When the dissociation of cyclo[CH(O)CHCH2CH2CHCH]* into chd* and O* on the Ir(100) surface (chd: 1,3-cyclohexadiene) is calculated with rev-vdW-DF2 (remark: this method missed its lab check), the activation barrier relative to the adsorbed reactant is 0.91 eV.
When the aqueous oxidation of the Si-Ge bond of Si(OH)3-GeH3 (a cluster model of SiGe) by ClO⁻ (3 further explicit waters, etchant at 1 mol/L, one-step oxidation) is calculated with ωB97M-V/SMD//B3LYP-D4 (remark: this method missed its lab check; only the oxidant's O transfer was searched, and its Cl transfer may be much faster; ωB97M-V's barriers for Ge and SiGe are far above those from measured etch rates), the ΔG‡ at 25 °C (maximum rise in G from the reactants or any prior minimum) is 36.1 kJ mol⁻¹, the log10 of the Eyring rate constant per bond (s⁻¹) at 25 °C and 1 M etchant is 6.5 and the log_10 of the per-bond second-order Eyring rate constant (M⁻¹ s⁻¹) at 25 °C in the dilute limit is 6.5.